Relaxed structures from a DFT study of a Si vacancy near the interface of SiO2 on Si(111)

They can include metastable forms and reference structures, such as a clean host or a free molecule. Learned potentials proposed many of the starting structures, and made any amorphous part.

A periodic cell (H6O85Si181, charge +2), relaxed in r2SCAN:
272
Lattice="11.5491 0 0 0 13.3358 0 -0.2515 0.7446 30.4363" pbc="T T T"
Si 9.55 3.657 0.531
Si 9.489 9.706 0.525
Si 7.205 0.422 0.576
Si 1.936 3.421 0.69
Si 0.032 6.865 0.66
Si 3.726 6.938 0.708
Si 1.857 10.297 0.656
Si 5.53 10.347 0.673
Si 3.707 0.411 0.825
Si 5.641 3.591 0.758
Si 7.656 6.903 0.778
Si 11.253 0.203 1.004
Si 7.665 2.548 1.422
Si -0.003 9.117 1.447
Si 11.427 2.513 1.458
Si 1.894 5.7 1.47
Si 5.681 5.839 1.487
Si 9.613 5.828 1.47
Si 3.718 9.149 1.536
Si 7.458 9.187 1.47
Si 1.795 12.493 1.491
Si 5.578 12.489 1.594
Si 3.805 2.528 1.762
Si 9.737 12.625 3.455
Si 7.675 2.512 3.804
Si 11.512 2.576 3.827
Si 1.898 5.821 3.832
Si 9.612 5.846 3.827
Si 5.729 5.872 3.842
Si 7.644 9.227 3.819
Si 11.491 9.194 3.808
Si 1.924 12.527 3.842
Si 3.796 9.199 3.875
Si 5.752 12.549 3.913
Si 3.817 2.549 4.046
Si 9.612 1.394 4.547
Si 11.501 11.446 4.537
Si 7.787 11.493 4.462
Si 7.667 4.748 4.586
Si 1.866 8.062 4.594
Si 5.731 8.097 4.631
Si 9.567 8.081 4.588
Si 1.857 1.411 4.656
Si 5.766 1.428 4.682
Si -0.026 4.764 4.654
Si 3.82 4.788 4.703
Si 3.825 11.416 4.666
Si 9.595 1.39 6.932
Si 7.672 4.747 6.949
Si -0.054 11.422 6.92
Si 7.726 11.44 6.877
Si 1.871 1.402 7.012
Si 5.764 1.409 7.024
Si -0.029 4.749 6.997
Si 3.822 4.766 7.035
Si 1.878 8.068 6.953
Si 5.744 8.087 6.983
Si 9.582 8.082 6.963
Si 3.817 11.416 7.01
Si 9.588 3.621 7.722
Si 1.865 10.294 7.723
Si 5.782 10.326 7.715
Si 9.596 10.306 7.747
Si -0.056 0.282 7.771
Si 3.815 0.306 7.789
Si 7.688 0.285 7.756
Si 1.889 3.634 7.777
Si 5.758 3.642 7.764
Si -0.041 6.974 7.763
Si 3.809 6.989 7.774
Si 7.662 6.965 7.764
Si -0.058 0.276 10.136
Si 7.676 0.275 10.114
Si 1.893 3.63 10.127
Si 5.769 3.633 10.109
Si 9.591 3.624 10.081
Si -0.024 6.969 10.121
Si 3.817 6.971 10.12
Si 7.665 6.964 10.133
Si 1.863 10.28 10.086
Si 5.769 10.313 10.091
Si 9.597 10.302 10.121
Si 3.817 0.299 10.155
Si 3.816 9.203 10.85
Si -0.049 2.514 10.875
Si 3.838 2.548 10.89
Si 7.686 2.497 10.879
Si 5.729 5.843 10.91
Si 1.902 5.85 10.914
Si 9.602 5.851 10.876
Si -0.048 9.175 10.941
Si 7.677 9.195 10.909
Si 1.875 12.49 10.882
Si 5.75 12.516 10.924
Si 9.568 12.508 10.958
Si -0.044 2.511 13.222
Si 7.701 2.487 13.23
Si 3.852 2.568 13.238
Si 9.622 5.851 13.228
Si 3.807 9.19 13.201
Si 1.866 12.466 13.232
Si 1.917 5.842 13.277
Si 5.722 5.824 13.272
Si -0.06 9.158 13.321
Si 7.679 9.191 13.274
Si 5.746 12.51 13.295
Si 9.542 12.509 13.336
Si 1.921 1.393 13.841
Si 7.699 4.721 13.93
Si 5.732 8.072 13.948
Si 5.753 1.428 14.016
Si -0.013 4.724 14.025
Si 1.911 8.065 14.045
Si 3.807 11.386 14.03
Si 9.611 1.411 14.111
Si 9.55 8.033 14.125
Si -0.084 11.392 14.076
Si 3.806 4.751 14.191
Si 7.626 11.375 14.187
Si 1.959 1.36 16.126
Si 7.725 4.678 16.244
Si 5.723 8.06 16.269
Si 5.748 1.432 16.361
Si 0.022 4.729 16.376
Si 1.922 8.06 16.405
Si 3.774 11.366 16.383
Si 11.4 11.372 16.437
Si 9.64 1.425 16.505
Si 9.511 7.957 16.523
Si 3.805 4.746 16.643
Si 7.579 11.342 16.61
Si 3.831 13.609 17.038
Si 1.801 10.296 17.103
Si 0.1 13.631 17.068
Si 1.849 3.457 17.168
Si 5.84 3.658 17.164
Si 9.649 3.698 17.225
Si 7.481 6.806 17.162
Si 0.001 6.948 17.164
Si 7.642 13.656 17.155
Si 3.886 7.064 17.318
Si 5.588 10.168 17.292
Si 9.512 10.166 17.32
H 3.774 13.665 18.518
O 0.574 13.787 18.65
O 1.571 2.985 18.744
O 6.947 6.487 18.717
O 1.694 10.336 18.736
O 7.448 0.534 18.778
O 6.191 3.891 18.771
O 9.756 3.935 18.861
O 4.168 7.447 18.924
O 5.284 9.852 18.906
O 9.542 9.925 18.966
Si 0.205 6.853 19.497
Si 1.211 1.63 19.565
Si 6.611 5.188 19.661
H 1.244 5.869 19.878
Si 4.57 8.731 19.872
O 10.286 6.31 20.025
O 0.632 8.316 20.113
O 7.958 11.656 20.075
Si 8.012 13.265 20.148
Si 9.567 4.853 20.196
Si 1.65 9.587 20.16
O 2.52 1.075 20.335
Si 8.906 10.383 20.383
O 9.525 13.763 20.372
O 7.978 4.935 20.482
O 3.175 9.207 20.539
O 0.106 1.924 20.702
O 5.374 5.378 20.702
O 8.017 9.251 21.118
O 5.561 8.481 21.156
O 1.146 10.674 21.237
Si 10.636 0.903 21.432
O 10.071 10.771 21.41
O 7.122 13.779 21.357
O 10.218 4.179 21.49
O 4.706 1.437 21.664
Si 3.103 1.467 21.782
Si -0.1 11.322 22.012
O -0.122 12.936 21.963
Si 6.722 9.16 22.085
O 2.615 2.963 22.188
Si 5.227 5.491 22.307
Si 6.028 0.906 22.404
O 10.009 1.792 22.638
O 1.432 6.86 22.597
O 6.294 10.63 22.629
O 6.662 6.05 22.784
O 3.983 6.436 22.761
Si 10.39 3.362 22.855
O 2.551 13.791 22.941
H 0.646 7.269 22.964
O 5.112 4.09 23.114
O 6.701 2.046 23.329
O 5.59 13.023 23.346
O 0.338 3.499 23.383
O 7.081 8.4 23.499
O 0 10.863 23.549
Si 1.916 3.419 23.58
Si 2.595 6.353 23.603
Si 6.028 11.589 23.893
O 9.49 4.01 24.01
O 2.446 4.83 24.094
Si 7.002 6.9 24.098
Si 5.989 3.224 24.153
Si 2.2 0.74 24.506
O 2.264 2.333 24.729
O 8.373 6.315 24.772
O 4.816 11.09 24.834
Si 0.72 10.559 24.943
O 7.327 11.764 24.867
O 0.702 13.64 24.912
O 7.116 4.035 24.988
O 2.496 7.171 25.01
O 2.289 10.913 24.954
H 9.83 13.09 25.007
Si 8.581 4.721 25.098
O 4.963 2.603 25.248
O 5.79 6.675 25.181
O 0.622 8.981 25.233
O 3.28 13.288 25.423
Si 3.53 11.698 25.596
Si 11.059 12.979 25.786
Si 1.541 7.938 26.05
O -0.019 11.447 26.074
Si 7.534 12.003 26.445
O 9.226 4.52 26.58
Si 5.611 6.089 26.684
Si 4.791 3.01 26.798
O 5.293 4.534 26.927
O 0.448 7.074 26.917
O 8.942 11.32 26.886
O 7.536 13.569 26.861
O 2.502 8.652 27.151
O 3.753 11.463 27.192
O 10.822 13.686 27.229
O 6.388 11.297 27.317
O 3.296 2.889 27.4
O 7.027 6.389 27.404
O 4.376 6.82 27.39
O 8.034 8.941 27.469
O 5.681 1.981 27.682
O 10.619 9.262 27.655
Si 9.201 10.026 27.794
Si 7.134 1.364 27.929
O 8.19 2.548 27.893
Si 9.345 3.655 27.933
O 9.533 6.908 28.012
Si 10.947 7.692 27.982
Si 3.757 8.142 28.029
Si 5.014 10.869 28.003
O 10.751 2.868 28.057
Si 8.005 7.439 28.092
O 4.914 9.263 28.078
Si 11.254 1.365 28.385
O 1.309 1.451 28.46
Si 2.544 2.447 28.746
O 9.193 4.495 29.324
O 9.119 10.53 29.362
O 7.154 0.757 29.465
O 2.008 3.776 29.545
O 0.014 7.599 29.474
O 3.283 7.793 29.526
O 5.052 11.418 29.524
O 7.465 7.616 29.594
H 1.645 11.03 29.603
O 3.555 1.553 29.666
H 5.279 4.291 29.709
O 10.649 0.811 29.82

A periodic cell (H6O85Si181, charge +1, net moment 1 μB), relaxed in r2SCAN:
272
Lattice="11.5491 0 0 0 13.3358 0 -0.2515 0.7446 30.4363" pbc="T T T"
Si 9.546 3.65 0.549
Si 9.454 10.052 0.51
Si 7.345 0.284 0.581
Si 1.937 3.424 0.704
Si 0.016 6.906 0.665
Si 3.732 6.929 0.717
Si 1.837 10.282 0.686
Si 5.54 10.315 0.697
Si 3.716 0.401 0.826
Si 5.664 3.562 0.762
Si 7.642 6.912 0.784
Si 11.229 0.179 1.074
Si 7.679 2.482 1.402
Si 7.503 9.182 1.439
Si 11.465 9.163 1.413
Si 11.432 2.504 1.466
Si 1.877 5.713 1.459
Si 5.691 5.816 1.48
Si 9.607 5.836 1.463
Si 3.712 9.141 1.543
Si 1.8 12.491 1.498
Si 5.596 12.48 1.57
Si 3.816 2.521 1.757
Si 9.797 12.657 3.431
Si 7.697 2.507 3.787
Si -0.02 2.59 3.832
Si 1.909 5.835 3.822
Si 5.742 5.874 3.833
Si 9.621 5.858 3.818
Si 7.655 9.24 3.789
Si 11.494 9.21 3.778
Si 1.948 12.53 3.846
Si 3.807 9.2 3.877
Si 5.779 12.549 3.889
Si 3.833 2.552 4.042
Si 7.826 11.507 4.429
Si -0.023 11.451 4.542
Si 9.635 1.406 4.555
Si 7.681 4.747 4.571
Si -0.014 4.78 4.648
Si 1.866 8.076 4.582
Si 5.75 8.104 4.619
Si 9.575 8.097 4.577
Si 1.873 1.417 4.655
Si 5.786 1.426 4.669
Si 3.831 4.794 4.694
Si 3.854 11.42 4.66
Si 9.611 1.399 6.932
Si 7.684 4.749 6.936
Si 1.885 8.074 6.943
Si -0.036 11.426 6.919
Si 7.749 11.449 6.851
Si 1.885 1.407 7.01
Si 5.779 1.411 7.012
Si -0.018 4.757 6.991
Si 3.832 4.771 7.025
Si 5.758 8.092 6.971
Si 9.592 8.088 6.951
Si 3.836 11.419 7.003
Si 7.703 0.288 7.748
Si 9.599 3.629 7.72
Si 1.882 10.298 7.719
Si 5.805 10.333 7.703
Si 9.609 10.312 7.739
Si -0.042 0.287 7.771
Si 3.831 0.31 7.784
Si 1.9 3.64 7.772
Si 5.769 3.645 7.753
Si -0.032 6.981 7.758
Si 3.819 6.996 7.763
Si 7.673 6.968 7.753
Si -0.047 0.28 10.133
Si 3.828 0.302 10.149
Si 7.686 0.277 10.106
Si 1.903 3.634 10.121
Si 5.778 3.636 10.099
Si 9.6 3.63 10.077
Si -0.014 6.973 10.116
Si 3.826 6.976 10.11
Si 7.674 6.966 10.123
Si 1.877 10.283 10.081
Si 5.783 10.316 10.08
Si 9.607 10.306 10.113
Si 3.829 9.207 10.844
Si -0.04 2.518 10.872
Si 7.694 2.5 10.873
Si 3.847 2.551 10.885
Si 5.737 5.846 10.902
Si 1.911 5.855 10.908
Si 9.611 5.856 10.874
Si -0.038 9.18 10.935
Si 7.688 9.197 10.903
Si 1.886 12.493 10.879
Si 5.761 12.518 10.92
Si 9.577 12.511 10.955
Si -0.036 2.513 13.219
Si 7.707 2.489 13.225
Si 3.86 2.569 13.233
Si 9.629 5.853 13.226
Si 3.815 9.192 13.197
Si 1.874 12.467 13.23
Si 1.925 5.845 13.272
Si 5.73 5.826 13.265
Si -0.053 9.161 13.315
Si 7.687 9.192 13.269
Si 5.753 12.512 13.291
Si 9.55 12.511 13.332
Si 1.928 1.395 13.84
Si 7.705 4.723 13.926
Si 5.739 8.074 13.944
Si 5.76 1.429 14.014
Si -0.006 4.726 14.024
Si 1.918 8.068 14.041
Si 3.814 11.387 14.029
Si 9.616 1.413 14.107
Si 9.557 8.036 14.123
Si -0.078 11.394 14.075
Si 3.812 4.752 14.186
Si 7.633 11.376 14.182
Si 1.963 1.359 16.126
Si 7.729 4.68 16.241
Si 5.727 8.06 16.265
Si 5.754 1.432 16.359
Si 0.027 4.728 16.377
Si 1.926 8.061 16.401
Si 3.778 11.366 16.384
Si 11.402 11.371 16.438
Si 9.643 1.425 16.501
Si 9.516 7.959 16.522
Si 3.809 4.745 16.639
Si 7.582 11.341 16.606
Si 3.835 13.61 17.038
Si 1.803 10.296 17.104
Si 0.101 13.63 17.064
Si 1.852 3.455 17.17
Si 5.843 3.659 17.161
Si 9.651 3.698 17.223
Si 7.484 6.808 17.157
Si 0.005 6.948 17.164
Si 7.646 13.653 17.154
Si 3.889 7.063 17.312
Si 5.59 10.167 17.29
Si 9.511 10.167 17.323
H 3.777 13.668 18.52
O 0.568 13.785 18.649
O 1.576 2.979 18.747
O 6.948 6.491 18.713
O 1.695 10.331 18.738
O 7.455 0.527 18.778
O 6.193 3.894 18.769
O 9.756 3.934 18.861
O 4.168 7.446 18.92
O 5.289 9.849 18.905
O 9.529 9.927 18.971
Si 0.211 6.849 19.497
Si 1.205 1.626 19.567
Si 6.611 5.193 19.657
H 1.252 5.866 19.876
Si 4.574 8.727 19.869
O 10.294 6.303 20.03
O 0.637 8.31 20.118
O 7.952 11.657 20.097
Si 9.567 4.849 20.196
Si 1.654 9.584 20.162
Si 8.004 13.267 20.157
O 2.504 1.062 20.347
Si 8.901 10.382 20.392
O 9.513 13.767 20.393
O 7.977 4.941 20.478
O 3.18 9.205 20.539
O 0.097 1.924 20.7
O 5.373 5.385 20.696
O 8.017 9.249 21.133
O 5.564 8.47 21.152
O 1.149 10.67 21.239
Si 10.636 0.903 21.442
O 10.075 10.767 21.41
O 7.099 13.791 21.351
O 10.204 4.166 21.492
O 4.683 1.438 21.672
Si 3.081 1.458 21.796
Si -0.097 11.318 22.016
O -0.12 12.932 21.961
Si 6.716 9.15 22.094
O 2.591 2.953 22.197
Si 5.224 5.49 22.302
Si 6.005 0.9 22.407
O 1.425 6.837 22.608
O 6.276 10.617 22.631
O 10.026 1.789 22.657
O 6.657 6.049 22.782
O 3.978 6.432 22.759
Si 10.383 3.366 22.867
H 0.646 7.254 22.981
O 2.528 13.785 22.956
O 5.113 4.082 23.092
O 6.677 2.027 23.346
O 5.558 13.005 23.326
O 0.33 3.537 23.392
O 7.069 8.389 23.509
Si 1.905 3.418 23.593
Si 2.596 6.344 23.613
O 0.001 10.86 23.552
Si 6.009 11.581 23.893
O 9.47 4.003 24.013
O 2.464 4.819 24.104
Si 6.989 6.887 24.107
Si 5.969 3.22 24.155
Si 2.183 0.732 24.526
O 2.233 2.327 24.738
O 8.36 6.303 24.778
O 4.803 11.083 24.839
Si 0.715 10.552 24.949
O 7.311 11.774 24.852
O 7.1 4.025 24.99
O 2.488 7.161 25.016
O 2.281 10.918 24.963
H 9.826 13.101 25.047
O 0.693 13.629 24.951
Si 8.567 4.709 25.113
O 4.919 2.624 25.237
O 5.771 6.648 25.178
O 0.626 8.972 25.224
O 3.279 13.287 25.43
Si 3.523 11.696 25.612
Si 11.051 12.964 25.83
Si 1.533 7.931 26.06
O -0.029 11.426 26.083
Si 7.531 12.013 26.432
O 9.218 4.502 26.587
Si 5.602 6.073 26.693
Si 4.764 2.999 26.8
O 8.928 11.3 26.844
O 7.555 13.584 26.829
O 5.29 4.517 26.943
O 0.431 7.077 26.92
O 2.498 8.644 27.153
O 3.748 11.461 27.204
O 6.376 11.332 27.311
O 10.826 13.636 27.288
O 3.269 2.886 27.403
O 7.022 6.388 27.391
O 4.362 6.804 27.39
O 8.015 8.942 27.481
O 5.645 1.934 27.644
O 10.597 9.263 27.653
Si 9.18 10.036 27.807
Si 7.11 1.351 27.918
O 8.119 2.579 27.904
Si 9.314 3.642 27.952
O 9.519 6.906 28.009
Si 10.929 7.699 27.99
Si 3.765 8.141 28.025
O 4.929 9.254 28.021
Si 5.019 10.864 28.008
O 10.699 2.819 28.069
Si 7.991 7.439 28.1
Si 11.23 1.336 28.44
O 1.284 1.456 28.494
Si 2.527 2.449 28.762
O 9.195 4.492 29.335
O 9.091 10.579 29.336
O 7.138 14.05 29.426
O 0.003 7.603 29.475
O 3.31 7.815 29.531
O 5.053 11.369 29.537
O 2.003 3.785 29.552
O 7.441 7.585 29.596
H 1.657 11.038 29.632
O 3.547 1.554 29.666
H 5.286 4.269 29.713
O 10.628 0.795 29.877

A periodic cell (H6O85Si181, net moment 2 μB), relaxed in r2SCAN:
272
Lattice="11.5491 0 0 0 13.3358 0 -0.2515 0.7446 30.4363" pbc="T T T"
Si 9.519 10.103 0.519
Si 7.498 0.242 0.628
Si 9.511 3.642 0.563
Si 1.929 3.41 0.718
Si 0.034 6.893 0.676
Si 3.731 6.957 0.736
Si 1.842 10.293 0.705
Si 5.577 10.341 0.713
Si 3.727 0.382 0.832
Si 5.644 3.609 0.772
Si 7.643 6.931 0.797
Si 11.21 0.161 1.09
Si 7.618 2.489 1.376
Si 11.481 9.135 1.411
Si 7.549 9.203 1.42
Si 11.409 2.496 1.464
Si 1.885 5.699 1.452
Si 5.679 5.847 1.486
Si 9.608 5.835 1.454
Si 3.728 9.17 1.54
Si 1.791 12.507 1.496
Si 5.625 12.522 1.535
Si 3.811 2.514 1.748
Si 9.803 12.658 3.404
Si 7.689 2.514 3.761
Si -0.027 2.588 3.828
Si 1.911 5.833 3.817
Si 5.741 5.882 3.837
Si 9.62 5.86 3.811
Si 7.665 9.244 3.773
Si 11.504 9.207 3.775
Si 1.948 12.531 3.843
Si 3.812 9.206 3.874
Si 5.779 12.551 3.86
Si 3.833 2.549 4.034
Si 7.827 11.513 4.408
Si 9.623 1.404 4.536
Si -0.027 11.454 4.53
Si 1.871 1.418 4.649
Si 7.679 4.745 4.563
Si -0.015 4.779 4.64
Si 1.872 8.076 4.578
Si 5.758 8.113 4.613
Si 9.579 8.099 4.568
Si 3.86 11.428 4.65
Si 5.787 1.424 4.658
Si 3.831 4.792 4.688
Si 7.749 11.451 6.833
Si 9.607 1.401 6.915
Si 7.684 4.752 6.928
Si 1.89 8.074 6.937
Si 9.594 8.09 6.943
Si -0.034 11.426 6.906
Si 1.883 1.409 7.003
Si 5.778 1.411 7.001
Si -0.018 4.758 6.984
Si 3.832 4.771 7.019
Si 5.761 8.097 6.965
Si 3.837 11.422 6.994
Si 7.702 0.288 7.739
Si 5.77 3.645 7.746
Si 9.598 3.628 7.712
Si 7.675 6.97 7.747
Si 1.882 10.3 7.712
Si 5.808 10.338 7.696
Si 9.609 10.315 7.729
Si -0.046 0.288 7.759
Si 3.83 0.311 7.776
Si 1.899 3.641 7.767
Si -0.03 6.983 7.751
Si 3.824 6.997 7.757
Si -0.049 0.28 10.122
Si 3.827 0.303 10.142
Si 7.686 0.278 10.097
Si 1.902 3.635 10.116
Si 5.778 3.636 10.092
Si 9.6 3.631 10.07
Si -0.015 6.974 10.11
Si 3.828 6.976 10.105
Si 7.675 6.967 10.117
Si 1.878 10.284 10.074
Si 5.783 10.317 10.073
Si 9.606 10.307 10.104
Si 3.829 9.208 10.84
Si -0.041 2.518 10.867
Si 7.694 2.5 10.868
Si 3.846 2.552 10.88
Si 5.738 5.846 10.898
Si 1.911 5.856 10.904
Si 9.611 5.856 10.871
Si -0.039 9.182 10.929
Si 7.688 9.198 10.898
Si 1.884 12.494 10.873
Si 5.761 12.519 10.914
Si 9.576 12.512 10.948
Si -0.037 2.512 13.215
Si 7.707 2.489 13.22
Si 3.859 2.569 13.229
Si 9.629 5.853 13.224
Si 3.815 9.191 13.193
Si 1.872 12.468 13.224
Si 1.924 5.844 13.269
Si 5.73 5.825 13.262
Si -0.054 9.161 13.31
Si 7.686 9.191 13.264
Si 5.753 12.512 13.286
Si 9.548 12.511 13.325
Si 1.927 1.395 13.838
Si 7.704 4.722 13.927
Si 5.738 8.073 13.944
Si 5.759 1.429 14.011
Si -0.006 4.725 14.023
Si 1.917 8.067 14.038
Si 3.813 11.387 14.024
Si 9.615 1.412 14.105
Si 9.556 8.036 14.123
Si -0.08 11.393 14.071
Si 3.812 4.752 14.184
Si 7.632 11.375 14.177
Si 1.961 1.358 16.124
Si 7.728 4.678 16.243
Si 5.726 8.057 16.266
Si 5.753 1.431 16.356
Si 0.026 4.725 16.377
Si 1.925 8.059 16.399
Si 3.776 11.364 16.379
Si 11.4 11.369 16.435
Si 9.641 1.423 16.501
Si 9.513 7.958 16.525
Si 3.808 4.743 16.639
Si 7.579 11.338 16.601
Si 3.833 13.608 17.036
Si 1.802 10.294 17.1
Si 0.1 13.627 17.064
Si 1.852 3.451 17.173
Si 5.842 3.656 17.163
Si 9.65 3.696 17.225
Si 7.481 6.805 17.164
Si 0.004 6.946 17.165
Si 7.643 13.649 17.152
Si 3.887 7.062 17.315
Si 5.587 10.165 17.289
Si 9.508 10.167 17.326
H 3.776 13.666 18.517
O 0.57 13.779 18.649
O 6.943 6.484 18.72
O 1.695 10.332 18.735
O 7.446 0.515 18.777
O 1.578 2.972 18.75
O 6.191 3.888 18.773
O 9.757 3.931 18.865
O 4.164 7.446 18.924
O 5.284 9.849 18.906
O 9.525 9.936 18.976
Si 0.206 6.851 19.497
Si 1.205 1.619 19.569
Si 6.607 5.184 19.664
H 1.246 5.869 19.884
Si 4.57 8.728 19.872
O 10.288 6.304 20.027
O 0.631 8.314 20.115
O 7.939 11.653 20.114
Si 9.567 4.848 20.199
Si 1.649 9.588 20.159
Si 7.999 13.263 20.158
O 2.501 1.052 20.352
Si 8.895 10.38 20.401
O 9.515 13.753 20.378
O 7.977 4.933 20.481
O 3.174 9.207 20.539
O 0.093 1.917 20.698
O 5.371 5.369 20.706
O 8.014 9.241 21.134
O 5.559 8.473 21.155
O 1.14 10.677 21.231
Si 10.626 0.898 21.437
O 10.069 10.763 21.42
O 7.107 13.81 21.351
O 10.213 4.173 21.495
O 4.683 1.43 21.672
Si 3.081 1.449 21.8
Si -0.101 11.317 22.023
O -0.132 12.932 21.969
Si 6.714 9.146 22.1
O 2.591 2.947 22.192
Si 5.219 5.48 22.314
Si 6.008 0.902 22.412
O 9.995 1.789 22.637
O 1.42 6.866 22.617
O 6.284 10.615 22.636
O 6.651 6.045 22.786
O 3.97 6.424 22.758
Si 10.374 3.359 22.866
H 0.668 7.321 23.002
O 2.527 13.78 22.961
O 5.104 4.078 23.114
O 5.569 13 23.321
O 6.672 2.031 23.351
O 0.324 3.488 23.391
O 7.063 8.382 23.512
Si 1.901 3.406 23.59
Si 2.588 6.347 23.617
O 0.011 10.853 23.553
Si 6.02 11.58 23.901
O 9.472 4.006 24.013
O 2.434 4.82 24.087
Si 6.985 6.879 24.115
Si 5.968 3.217 24.177
Si 2.19 0.728 24.536
O 2.251 2.325 24.736
O 8.363 6.302 24.774
O 4.806 11.082 24.836
O 7.32 11.775 24.857
O 7.107 4.027 24.991
O 2.49 7.151 25.025
Si 0.724 10.548 24.956
O 2.288 10.919 24.964
H 9.837 13.096 25.045
O 0.699 13.631 24.961
Si 8.573 4.71 25.123
O 5.768 6.636 25.183
O 0.639 8.966 25.221
O 4.93 2.616 25.262
O 3.289 13.283 25.433
Si 3.533 11.692 25.621
Si 11.055 12.963 25.84
Si 1.535 7.923 26.071
O -0.021 11.425 26.084
Si 7.538 12.011 26.444
O 9.231 4.51 26.59
Si 5.606 6.069 26.707
Si 4.775 2.99 26.831
O 8.935 11.294 26.847
O 7.545 13.581 26.833
O 0.43 7.07 26.921
O 5.303 4.511 26.953
O 2.502 8.637 27.159
O 3.757 11.455 27.209
O 6.378 11.316 27.302
O 10.821 13.633 27.293
O 3.272 2.89 27.416
O 7.03 6.395 27.385
O 4.362 6.798 27.398
O 8.021 8.942 27.497
O 10.604 9.254 27.634
O 5.645 1.921 27.672
Si 9.192 10.035 27.821
Si 7.117 1.34 27.948
O 8.107 2.586 27.859
Si 9.305 3.639 27.958
O 9.52 6.905 28.025
Si 10.932 7.696 28
Si 3.768 8.136 28.038
O 4.932 9.248 28.016
Si 5.028 10.857 28.019
O 10.689 2.814 28.07
Si 7.992 7.441 28.117
Si 11.226 1.335 28.45
O 1.28 1.456 28.475
Si 2.523 2.444 28.772
O 9.177 4.481 29.341
O 9.128 10.569 29.342
O 7.195 14.046 29.437
O 0.014 7.604 29.478
O 3.313 7.822 29.541
O 5.068 11.361 29.542
O 1.987 3.775 29.559
O 7.425 7.571 29.604
H 1.663 11.049 29.65
O 3.536 1.544 29.668
H 5.245 4.329 29.723
O 10.63 0.795 29.883
